Relaxed structures from a DFT study of an adatom of Ti on free-standing monolayer WSe2 (2H) under 2% biaxial compression

They can include metastable forms and reference structures, such as a clean host or a free molecule. Learned potentials proposed many of the starting structures, and made any amorphous part.

A slab (Se72TiW36, charge -1, net moment 3 μB), relaxed in HSE06:
109
Lattice="19.3288 0 0 -9.6644 16.7392 0 0 0 19" pbc="T T F"
Se 3.219 1.859 6.843
Se 6.44 1.863 6.845
Se 9.665 1.861 6.836
Se 12.889 1.863 6.845
Se 16.111 1.858 6.843
Se 4.834 4.645 6.845
Se 14.495 4.645 6.845
Se 8.056 4.651 6.834
Se 11.273 4.651 6.835
Se -3.22 7.439 6.844
Se 0 7.434 6.842
Se 3.221 7.438 6.844
Se 6.444 7.439 6.836
Se 9.665 7.437 6.834
Se 12.886 7.439 6.836
Se -4.832 10.231 6.844
Se -1.609 10.23 6.839
Se 1.609 10.23 6.839
Se 4.833 10.231 6.844
Se 8.059 10.23 6.845
Se 11.271 10.23 6.845
Se -3.225 13.022 6.842
Se 0 13.018 6.839
Se 3.226 13.022 6.841
Se 9.665 13.022 6.842
Se -1.612 15.809 6.844
Se 1.613 15.809 6.844
Se 0 1.839 6.857
Se -1.608 4.637 6.857
Se 1.609 4.636 6.857
Se -6.452 13.028 6.856
Se 6.454 13.028 6.856
Se -8.071 15.82 6.857
Se -4.844 15.814 6.857
Se 4.845 15.814 6.856
Se 8.072 15.82 6.856
W 3.207 0.016 8.543
W 6.446 0.004 8.53
W 9.665 0.002 8.526
W 12.884 0.004 8.53
W 16.123 0.015 8.543
W 1.617 2.769 8.543
W 4.832 2.79 8.532
W 8.058 2.796 8.526
W 11.271 2.795 8.526
W 14.498 2.789 8.532
W 17.712 2.769 8.544
W 0 5.578 8.536
W 3.227 5.58 8.53
W 6.451 5.58 8.526
W 9.665 5.579 8.524
W 12.879 5.581 8.526
W 16.103 5.579 8.53
W -1.607 8.373 8.529
W 1.608 8.372 8.529
W 4.835 8.368 8.526
W 8.057 8.363 8.525
W 11.273 8.363 8.525
W 14.495 8.368 8.526
W -3.217 11.161 8.529
W 0 11.159 8.528
W 3.218 11.161 8.528
W 6.446 11.155 8.53
W 9.665 11.16 8.532
W 12.884 11.155 8.53
W -4.834 13.95 8.536
W -1.61 13.945 8.529
W 1.611 13.945 8.528
W 4.834 13.95 8.535
W 8.075 13.955 8.543
W 11.255 13.953 8.543
W 0 0 8.566
Se 3.229 1.864 10.246
Se 6.447 1.865 10.214
Se 9.665 1.862 10.216
Se 12.882 1.865 10.214
Se 16.101 1.863 10.245
Se -1.615 4.652 10.217
Se 1.616 4.652 10.217
Se 4.84 4.651 10.214
Se 8.058 4.652 10.215
Se 11.271 4.652 10.215
Se 14.49 4.65 10.214
Se -3.222 7.442 10.212
Se 0 7.441 10.22
Se 3.223 7.442 10.212
Se 6.446 7.438 10.216
Se 9.665 7.435 10.215
Se 12.884 7.438 10.216
Se -4.831 10.227 10.212
Se -1.608 10.231 10.217
Se 1.609 10.231 10.217
Se 4.831 10.227 10.211
Se 8.057 10.223 10.213
Se 11.273 10.223 10.214
Se -6.443 13.014 10.217
Se -3.22 13.019 10.22
Se 0 13.017 10.217
Se 3.221 13.019 10.219
Se 6.444 13.014 10.216
Se 9.665 13.011 10.245
Se -4.827 15.812 10.217
Se -1.608 15.809 10.212
Se 1.609 15.809 10.212
Se 4.828 15.812 10.217
Se -0.001 1.879 10.267
Se -8.037 15.799 10.266
Se 8.038 15.8 10.266
Ti 0.001 0 12.166

A slab (Se72TiW36, charge +2, net moment 2 μB), relaxed in rev-vdW-DF2:
109
Lattice="19.4298 0 0 -9.7149 16.8267 0 0 0 19" pbc="T T F"
Se 3.238 1.87 7.018
Se 6.473 1.872 7.001
Se 9.715 1.872 6.989
Se 12.956 1.872 7.001
Se 16.191 1.87 7.018
Se -1.622 4.663 7.018
Se 1.622 4.663 7.018
Se 4.858 4.67 7.001
Se 8.096 4.674 6.987
Se 11.334 4.674 6.987
Se 14.572 4.67 7.001
Se -3.24 7.475 6.994
Se 0 7.467 7.002
Se 3.24 7.475 6.994
Se 6.478 7.478 6.989
Se 9.715 7.478 6.987
Se 12.951 7.478 6.989
Se -4.861 10.284 6.994
Se -1.621 10.282 6.992
Se 1.621 10.282 6.992
Se 4.861 10.284 6.994
Se 8.1 10.284 7.001
Se 11.33 10.284 7.001
Se -6.488 13.09 7.018
Se -3.248 13.093 7.002
Se 0 13.09 6.992
Se 3.248 13.093 7.002
Se 6.487 13.09 7.018
Se 9.715 13.087 7.018
Se -4.865 15.9 7.018
Se -1.622 15.895 6.994
Se 1.622 15.895 6.994
Se 4.865 15.9 7.018
Se 0 1.863 7.065
Se -8.102 15.895 7.065
Se 8.102 15.895 7.065
W 3.257 0.024 8.746
W 6.484 0.005 8.712
W 9.715 0.004 8.699
W 12.945 0.005 8.712
W 16.173 0.024 8.746
W 1.649 2.808 8.746
W 4.864 2.808 8.722
W 8.099 2.809 8.7
W 11.33 2.809 8.7
W 14.566 2.808 8.722
W 17.78 2.809 8.746
W 0 5.602 8.722
W 3.247 5.613 8.712
W 6.482 5.61 8.7
W 9.715 5.609 8.695
W 12.947 5.61 8.7
W 16.183 5.613 8.712
W -1.622 8.412 8.702
W 1.622 8.412 8.701
W 4.861 8.411 8.699
W 8.098 8.408 8.7
W 11.332 8.408 8.7
W 14.569 8.412 8.699
W -3.241 11.216 8.702
W 0 11.218 8.697
W 3.241 11.216 8.701
W 6.477 11.209 8.712
W 9.715 11.211 8.722
W 12.953 11.208 8.712
W -4.863 14.026 8.722
W -1.619 14.025 8.702
W 1.619 14.025 8.701
W 4.863 14.025 8.722
W 8.107 13.994 8.746
W 11.322 13.994 8.746
W 0 0 8.771
Se 0 1.947 10.449
Se 6.496 1.876 10.418
Se 9.715 1.872 10.407
Se 12.933 1.876 10.418
Se -1.636 4.706 10.433
Se 1.636 4.706 10.433
Se 4.873 4.688 10.418
Se 8.101 4.677 10.407
Se 11.328 4.677 10.407
Se 14.557 4.688 10.418
Se -3.243 7.488 10.412
Se 0 7.488 10.413
Se 3.243 7.488 10.412
Se 6.479 7.477 10.407
Se 9.715 7.472 10.407
Se 12.951 7.477 10.407
Se -4.851 10.274 10.412
Se -1.617 10.284 10.406
Se 1.617 10.284 10.406
Se 4.851 10.274 10.412
Se 8.091 10.263 10.418
Se 11.339 10.263 10.418
Se -6.457 13.057 10.433
Se -3.23 13.082 10.413
Se 0 13.085 10.406
Se 3.23 13.082 10.413
Se 6.457 13.057 10.433
Se -8.029 15.853 10.448
Se -4.822 15.89 10.433
Se -1.608 15.891 10.412
Se 1.608 15.891 10.412
Se 4.822 15.89 10.433
Se 8.029 15.853 10.448
Se 3.271 1.888 10.457
Se 16.159 1.888 10.457
Se 9.715 13.05 10.457
Ti 9.712 16.825 12.013

A slab (Se72TiW36, charge +1, net moment 3 μB), relaxed in rev-vdW-DF2:
109
Lattice="19.4298 0 0 -9.7149 16.8267 0 0 0 19" pbc="T T F"
Se 9.714 1.871 6.95
Se 8.095 4.674 6.948
Se 11.334 4.674 6.948
Se 6.477 7.478 6.95
Se 9.714 7.478 6.948
Se 12.952 7.478 6.95
Se 0 1.844 7.034
Se 3.236 1.869 6.976
Se 6.472 1.872 6.961
Se 12.957 1.872 6.961
Se 16.192 1.869 6.976
Se -1.619 4.659 6.977
Se 1.618 4.659 6.977
Se 4.857 4.669 6.961
Se 14.572 4.669 6.961
Se -3.239 7.475 6.954
Se 0 7.467 6.961
Se 3.238 7.475 6.953
Se -4.861 10.285 6.954
Se -1.621 10.282 6.952
Se 1.62 10.282 6.952
Se 4.86 10.285 6.954
Se 8.099 10.285 6.961
Se 11.33 10.285 6.961
Se -6.489 13.095 6.978
Se -3.248 13.093 6.961
Se -0.001 13.089 6.952
Se 3.247 13.093 6.961
Se 6.489 13.095 6.977
Se 9.715 13.089 6.976
Se -8.118 15.905 7.034
Se -4.871 15.899 6.978
Se -1.623 15.893 6.954
Se 1.622 15.893 6.954
Se 4.87 15.899 6.977
Se 8.117 15.904 7.034
W 3.25 0.026 8.702
W 6.482 0.004 8.669
W 9.714 0.002 8.658
W 12.946 0.004 8.668
W 16.179 0.025 8.702
W 1.647 2.802 8.702
W 4.861 2.806 8.678
W 8.098 2.808 8.659
W 11.331 2.808 8.659
W 14.568 2.806 8.678
W 17.782 2.802 8.702
W 0 5.603 8.68
W 3.245 5.612 8.668
W 6.481 5.609 8.659
W 9.714 5.609 8.655
W 12.948 5.609 8.659
W 16.184 5.612 8.668
W -1.621 8.412 8.66
W 1.62 8.412 8.66
W 4.859 8.412 8.658
W 8.097 8.409 8.659
W 11.332 8.409 8.659
W 14.57 8.412 8.658
W -3.24 11.217 8.661
W 0 11.217 8.657
W 3.239 11.217 8.66
W 6.476 11.21 8.668
W 9.714 11.213 8.679
W 12.953 11.21 8.669
W -4.863 14.025 8.68
W -1.62 14.024 8.661
W 1.619 14.023 8.66
W 4.862 14.025 8.68
W 8.111 13.999 8.702
W 11.318 13.999 8.702
W -0.001 0 8.768
Se 3.264 1.884 10.417
Se 6.491 1.874 10.375
Se 9.714 1.871 10.365
Se 12.937 1.874 10.375
Se 16.165 1.884 10.417
Se -0.001 1.959 10.438
Se -1.635 4.699 10.388
Se 1.634 4.699 10.388
Se 4.869 4.685 10.375
Se 8.1 4.676 10.365
Se 11.329 4.676 10.365
Se 14.56 4.684 10.375
Se -3.242 7.486 10.369
Se 0 7.486 10.371
Se 3.242 7.486 10.369
Se 6.478 7.477 10.365
Se 9.714 7.473 10.365
Se 12.951 7.477 10.365
Se -4.853 10.276 10.369
Se -1.618 10.283 10.365
Se 1.617 10.283 10.365
Se 4.852 10.276 10.369
Se 8.092 10.267 10.375
Se 11.337 10.267 10.375
Se -6.463 13.061 10.388
Se -3.232 13.083 10.372
Se -0.001 13.085 10.365
Se 3.231 13.083 10.372
Se 6.462 13.061 10.388
Se 9.714 13.057 10.417
Se -8.019 15.847 10.437
Se 8.018 15.847 10.436
Se -4.829 15.892 10.388
Se -1.611 15.891 10.369
Se 1.61 15.891 10.369
Se 4.827 15.892 10.388
Ti 19.427 -0.001 12.052

A slab (Se72TiW36, net moment 4 μB), relaxed in rev-vdW-DF2:
109
Lattice="19.4298 0 0 -9.7149 16.8267 0 0 0 19" pbc="T T F"
Se -0.002 1.837 7.041
Se 3.233 1.865 6.992
Se 6.469 1.871 6.975
Se 9.711 1.871 6.962
Se 12.954 1.873 6.966
Se 16.19 1.871 6.973
Se -1.618 4.662 6.982
Se 1.618 4.652 6.995
Se 4.853 4.666 6.979
Se 8.092 4.675 6.963
Se 11.33 4.676 6.959
Se 14.57 4.672 6.966
Se -3.239 7.477 6.965
Se 0.001 7.467 6.975
Se 3.237 7.473 6.971
Se 6.475 7.479 6.968
Se 9.711 7.482 6.963
Se 12.949 7.482 6.961
Se -4.861 10.287 6.966
Se -1.62 10.282 6.965
Se 1.621 10.281 6.968
Se 4.86 10.286 6.971
Se 8.098 10.291 6.979
Se 11.327 10.291 6.974
Se -6.489 13.097 6.988
Se -3.247 13.093 6.974
Se 0.001 13.087 6.965
Se 3.249 13.092 6.975
Se 6.494 13.099 6.995
Se 9.714 13.095 6.991
Se -8.115 15.903 7.038
Se -4.871 15.897 6.988
Se -1.622 15.892 6.966
Se 1.622 15.892 6.965
Se 4.87 15.897 6.983
Se 8.123 15.911 7.04
W 3.247 0.013 8.714
W 6.483 0.002 8.681
W 9.715 0.002 8.669
W 12.948 0.005 8.675
W 16.179 0.032 8.697
W 1.638 2.791 8.717
W 4.858 2.801 8.692
W 8.097 2.807 8.672
W 11.329 2.809 8.667
W 14.568 2.807 8.68
W 17.777 2.801 8.697
W -0.003 5.601 8.691
W 3.241 5.611 8.685
W 6.478 5.609 8.675
W 9.713 5.61 8.668
W 12.947 5.612 8.667
W 16.184 5.611 8.675
W -1.62 8.413 8.673
W 1.619 8.412 8.677
W 4.857 8.413 8.676
W 8.095 8.412 8.675
W 11.331 8.412 8.672
W 14.57 8.413 8.669
W -3.238 11.217 8.673
W 0 11.217 8.672
W 3.238 11.218 8.677
W 6.475 11.214 8.685
W 9.715 11.22 8.692
W 12.953 11.213 8.68
W -4.861 14.024 8.692
W -1.617 14.022 8.673
W 1.619 14.023 8.673
W 4.862 14.028 8.691
W 8.116 14.015 8.717
W 11.327 14.009 8.714
W -9.701 16.819 8.778
Se 3.257 1.875 10.433
Se 6.489 1.872 10.388
Se 9.716 1.872 10.376
Se 12.941 1.877 10.38
Se 16.167 1.884 10.42
Se -1.637 4.69 10.394
Se 1.628 4.69 10.401
Se 4.865 4.679 10.389
Se 8.099 4.676 10.378
Se 11.33 4.677 10.374
Se 14.56 4.682 10.38
Se -3.243 7.483 10.377
Se -0.003 7.482 10.384
Se 3.239 7.484 10.386
Se 6.477 7.478 10.382
Se 9.714 7.475 10.378
Se 12.951 7.478 10.375
Se -4.854 10.277 10.38
Se -1.618 10.283 10.378
Se 1.617 10.284 10.381
Se 4.852 10.279 10.386
Se 8.093 10.274 10.389
Se 11.336 10.273 10.388
Se -6.461 13.064 10.403
Se -3.231 13.083 10.383
Se 0.001 13.086 10.379
Se 3.233 13.087 10.384
Se 6.467 13.072 10.4
Se 9.718 13.07 10.432
Se -4.828 15.89 10.403
Se -1.61 15.891 10.38
Se 1.615 15.893 10.378
Se 4.836 15.9 10.393
Se -0.019 1.944 10.463
Se -7.99 15.83 10.493
Se 8.024 15.873 10.463
Ti -9.671 16.798 12.041

A slab (Se72TiW36, charge -1, net moment 5 μB), relaxed in rev-vdW-DF2:
109
Lattice="19.4298 0 0 -9.7149 16.8267 0 0 0 19" pbc="T T F"
Se 0 1.843 7.05
Se 3.234 1.867 6.998
Se 6.469 1.871 6.994
Se 9.715 1.87 6.987
Se 12.961 1.87 6.994
Se 16.196 1.867 6.998
Se -1.617 4.659 7.004
Se 1.617 4.659 7.004
Se 4.854 4.668 6.994
Se 8.094 4.673 6.984
Se 11.335 4.673 6.984
Se 14.576 4.667 6.994
Se -3.237 7.476 6.989
Se 0 7.468 6.997
Se 3.237 7.476 6.989
Se 6.476 7.479 6.986
Se 9.715 7.48 6.984
Se 12.954 7.479 6.986
Se -4.859 10.286 6.989
Se -1.619 10.283 6.989
Se 1.62 10.283 6.989
Se 4.859 10.286 6.989
Se 8.1 10.289 6.994
Se 11.33 10.289 6.994
Se -6.489 13.097 7.004
Se -3.247 13.093 6.997
Se 0 13.088 6.989
Se 3.247 13.093 6.997
Se 6.489 13.097 7.004
Se 9.715 13.093 6.999
Se -8.119 15.905 7.05
Se -4.872 15.898 7.004
Se -1.622 15.892 6.989
Se 1.622 15.892 6.989
Se 4.872 15.898 7.005
Se 8.119 15.906 7.05
W 3.242 0.02 8.724
W 6.479 0.001 8.7
W 9.715 0 8.693
W 12.95 0.001 8.7
W 16.188 0.02 8.723
W 1.638 2.798 8.723
W 4.853 2.802 8.706
W 8.097 2.807 8.693
W 11.332 2.807 8.693
W 14.577 2.802 8.706
W 17.792 2.798 8.723
W -3.24 5.611 8.7
W 0 5.6 8.71
W 3.24 5.611 8.7
W 6.479 5.609 8.693
W 9.715 5.609 8.689
W 12.95 5.609 8.693
W -4.857 8.413 8.693
W -1.62 8.415 8.697
W 1.62 8.415 8.697
W 4.857 8.414 8.693
W 8.097 8.411 8.693
W 11.333 8.411 8.692
W -6.475 11.216 8.7
W -3.238 11.217 8.697
W 0 11.218 8.695
W 3.238 11.217 8.697
W 6.476 11.216 8.7
W 9.715 11.222 8.706
W -4.865 14.026 8.71
W -1.618 14.023 8.697
W 1.618 14.023 8.697
W 4.865 14.027 8.71
W 8.109 14.01 8.724
W 11.321 14.009 8.723
W 0 0.001 8.781
Se 3.247 1.875 10.447
Se 6.482 1.873 10.405
Se 9.715 1.871 10.398
Se 12.947 1.873 10.405
Se 16.182 1.875 10.447
Se -1.63 4.687 10.419
Se 1.629 4.687 10.419
Se 4.863 4.678 10.405
Se 8.098 4.676 10.398
Se 11.332 4.676 10.398
Se 14.567 4.678 10.405
Se -3.24 7.483 10.403
Se 0 7.48 10.404
Se 3.24 7.483 10.403
Se 6.478 7.478 10.398
Se 9.715 7.476 10.398
Se 12.952 7.478 10.398
Se -4.855 10.279 10.403
Se -1.618 10.284 10.403
Se 1.619 10.284 10.403
Se 4.855 10.279 10.403
Se 8.096 10.276 10.405
Se 11.334 10.276 10.405
Se -6.471 13.072 10.419
Se -3.237 13.087 10.404
Se 0 13.087 10.403
Se 3.237 13.087 10.404
Se 6.471 13.072 10.419
Se 9.715 13.077 10.445
Se -4.841 15.895 10.419
Se -1.615 15.892 10.403
Se 1.614 15.892 10.403
Se 4.841 15.895 10.419
Se 0 1.965 10.512
Se -8.015 15.845 10.509
Se 8.015 15.845 10.509
Ti 0 0.003 12.016
